Calculated properties

According to PET-OMat-S (machine-learned potential), Ti8SiC3 (R-3m) (+2.4% biaxial strain in the (10-10) plane) has a total energy per atom referenced to zero strain of 8.099 meV/atom and a mean biaxial stress (tension positive) of 3.519 GPa.

According to CHGNet 0.3.0 (machine-learned potential), Ti2FePd9 (P4/mmm) (+4.5% shear strain between [001] and [100]) has a total energy per atom referenced to zero strain of 4.559 meV/atom and a shear stress τ of 2.219 GPa.

At the MACE-MPA-0 (machine-learned potential) level, Sr3Ge2O7 (I4/mmm) (-1.5% uniaxial strain along [110]) shows a total energy per atom referenced to zero strain of 2.164 meV/atom and a uniaxial stress (+ tensile, − compressive) of -3.718 GPa.

According to PET-OMat-S (machine-learned potential), ordered Ba0.5Ca0.5Cu4P2 (C2/m) (+0.75% biaxial strain in the (100) plane) has a total energy per atom referenced to zero strain of 0.790 meV/atom and a mean biaxial stress (tension positive) of 1.024 GPa.